Simulation summary

We ran r²SCAN on Ag3Cu2NiIn2 (space group R3m, No. 160) (at 15 GPa) and found that its volume is 14 Å³/atom.